DFT results

We ran DFT (r2SCAN) on gallium replacing antimony in Au₃Sb₂ [R3̄m, no. 166] (1/14 substitution) and found that its substitutional energy is -0.16 eV.
We ran r2SCAN+rVV10 on a neutral H interstitial in FeNi14Si [P4/mmm] (32-atom cell) and found that its DOS within ~0.4 eV of EF is 0.945 states/eV per atom, its spin polarisation in the vicinity of the Fermi level is -62.94 %, its M_tot per cell is 22.43 μB and its largest local spin magnetic moment μ_spin is 3.139 μB.
When Zr₄Sb₂AsP [P3̄m1, no. 164] is calculated with DFT (LDA), the DOS within ~0.4 eV of EF is 0.329 states/eV per atom.
We ran PBEsol+DMFT on MgVO₂ [I4₁/amd, no. 141] and found that its long-time d-shell moment in the paramagnet (maximum over sites) is 2.888 μB and its max. d-shell μ_inst is 2.967 μB.
We ran DFT (r2SCAN) on Cu substituting for Fe in Fe2B [I4/mcm] (1 in 16) (remark: doubtful) and found that its substitutional energy is 0.87 eV.
When Fe substituting for Si in CdI2-type SiS2 [P-3m1] (1 in 9) is calculated with PBEsol+DMFT, the long-time d-shell moment in the paramagnet (maximum over sites) is 2.169 μB and the max. d-shell μ_inst is 2.505 μB.
We ran vdW-DF3-opt2 on KSrBr₃ [R3̄, no. 148] and found that its calculated maximum gap around the Fermi energy is 4.336 eV and its calculated E_LUMO − E_HOMO is 4.336 eV.
When MoWPt4 [C2/m] is calculated with DFT (r2SCAN), the cell length a is 4.831 angstrom, the b is 8.311 angstrom, the c is 2.768 angstrom, the volumetric mass density is 19.32 g/cm^3, the average nearest-neighbor distance is 2.731 angstrom and the average bond length from W to its 12 closest atoms is 2.775 angstrom.
When a neutral tellurium vacancy in Cu₄TeSe₅ [Pmmn, no. 59] (pure-element reservoirs, 40-atom supercell) is calculated with DFT (LDA) (remark: doubtful: it includes the strain energy of another functional's geometry), the defect formation enthalpy ΔHf is 0.82 eV.
When Mg₃PtPd [Cmcm, no. 63] is calculated with DFT (r2SCAN), the cell length a is 4.574 angstrom, the b is 15.95 angstrom, the c is 4.571 angstrom, the volumetric mass density is 7.457 g/cm^3, the average nearest-neighbor distance is 2.697 angstrom and the separation of the closest pair of atoms is 2.676 angstrom.
We ran DFT (PBEsol) on selenium replacing sulfur in WC-type hafnium monosulfide [P6̄m2, no. 187] (1/18 substitution) and found that its substitutional energy is 0.93 eV.
We ran DFT (PBEsol) on bromine replacing chlorine in Rb₂TcCl₆ (rubidium hexachlorotechnetate(IV)) [Fm3̄m, no. 225] (1/24 substitution) and found that its DOS within ~0.4 eV of EF is 0.842 states/eV per atom.
When a neutral Au vacancy in PdAu [C2/m] (36-atom cell) is calculated with HSEsol, the DOS within ~0.4 eV of EF is 0.553 states/eV per atom.
We ran DFT (r2SCAN) on copper replacing zinc in Pt₂ZnGa₂ [P3̄m1, no. 164] (1/6 substitution) and found that its substitutional energy is 0.70 eV.
When BaYCuSe₃ [P2₁/m, no. 11] is calculated with DFT (PBEsol), the compression modulus is 49 GPa.
When Bi₃AsSe₃O₄ [Amm2, no. 38] is calculated with DFT (r2SCAN) (remark: doubtful: the cell and its end members may not have kept one structure), the mixing enthalpy with respect to Amm2 Bi₄Se₃O₄ and Amm2 As₄Se₃O₄ is -20.77 meV atom⁻¹.